Simulation summary

With HSE06, we obtain for the Be_C–O_C pair in C (space group Fd-3m, No. 227) (net spin moment: 1 μB for charge +1, 0 μB for charge 0) a transition level ε(0/+) measured from the VBM of 0.38 eV and a transition level ε(0/+) measured down from the CBM of 4.91 eV.